First-principles data

| formula | symmetry | functional | remark | ΔE_f [eV atom⁻¹] |
|---|---|---|---|---|
| Al3InS2Se4 | P1 | LDA | - | -0.86 |
| ZrRhAu2 | P4/mmm | SCAN | - | -0.61 |
| Sc2RuCo | P4/mmm | r2SCAN+rVV10 | doubtful: it includes the strain energy of another functional's geometry | -0.43 |
| La2InGe | Amm2 | SevenNet-0 (machine-learned potential) | - | -0.69 |
| SrZnCuGe2 | I-4m2 | revTPSS | - | -0.41 |
| Sn2SiGe3 | P3m1 | PBEsol+SOC | doubtful: it includes the strain energy of another functional's geometry | 0.09 |
| B5P3Sb2 | R3m | LDA | - | 0.02 |
| Au2CuSb2Sn | R3m | GGA-PBEsol | - | 0.02 |
| Bi3GaO | Pm-3m | HSE | - | 0.08 |
| Cr2Sn | I4/mmm | r²SCAN | - | 0.50 |
| InAl3P2Sb2 | Amm2 | LDA | - | -0.25 |
| Cd3SnS4 | P4/mmm | HSE | - | -0.56 |
| VGeW | I4mm | SevenNet-l3i5 (machine-learned potential) | - | -0.12 |
| Ge6Se5Te | C2/m | GGA-PBEsol | - | -0.21 |
| SrZrCo2 | P4/mmm | r²SCAN | - | 0.13 |
| MnTiF6 | R-3 | r2SCAN+rVV10 | - | -3.45 |
| Ca2LaSi6 | P6/mmm | OFR2 | - | -0.44 |
| Ni6Ga4AlSn | I4/mmm | r²SCAN | - | -0.33 |
| Hg2AsI2 | P-1 | rev-vdW-DF2 | doubtful: it includes the strain energy of another functional's geometry | -0.33 |
| Al2ZrN2 | R-3m | RPA@r2SCAN | - | -1.08 |
| In4AlAs2Sb3 | Cm | PBEsol+D3(BJ) | doubtful: it includes the strain energy of another functional's geometry | -0.04 |
| Sr6GeO8 | Fm-3m | r2SCAN+D3(BJ)-ATM | doubtful: it includes the strain energy of another functional's geometry | -2.78 |
| Sr3TaVO8 | R3m | r²SCAN | - | -3.16 |
| Be3Zn2O5 | R3m | GGA-PBEsol | - | -2.13 |